Simulation summary

MgTiO3 in #99, 2.5 GPa | GW (G0W0 from PBE) | calculated min. direct gap: 5.013 eV [experimental value: MgTiO3 (geikielite, R-3) at ambient pressure: band gap = 3.7 eV]
HfZrSiGeO8 in I-4 | DFT (PBE) | mean atomic volume: 10.4 Å³ per atom
GeAs2S2Te2 in Imm2 | SevenNet-l3i5 (machine-learned potential) | mean atomic volume: 28.0 Å³ per atom
Ba2GaPO6 in #25 | r2SCAN meta-GGA | average electron effective mass: 0.33 m0